DFT results

PBEsol predicts that In2S2Se (Cc) (-3% biaxial strain in the (001) plane) has a volume of 22.3 Å³ per atom. PBEsol predicts that Zr4Al2CN (No. 162) has a volume of 16.5 Å³ per atom.